Computed values

| crystal | system | functional | distance r(As–In) to the 2nd nearest of the In atoms adjacent to As or to its site before relaxation [Å] | longitudinal force constant between As and the 2nd nearest of the In atoms neighboring it or its starting site [eV/Å²] | As–In distance for the 3rd nearest In atom among the neighbors of As and of its initial site [Å] | k_stretch(As–In) for the 3rd closest In to As among those adjacent to it or to its initial site [eV/Å²] | As–In distance (4th nearest In among the neighbors of As and of its original site) [Å] | As–In bond-stretching force constant (4th closest In atom among the neighbours of As and of its original site) [eV/Å²] |
|---|---|---|---|---|---|---|---|---|
| bixbyite In2O3 | As_O, charge +3, As relaxed off the site, like an interstitial beside a vacancy | DFT (PBEsol) | 2.85 | 3.2 | 3.44 | 0.7 | 3.75 | 0.5 |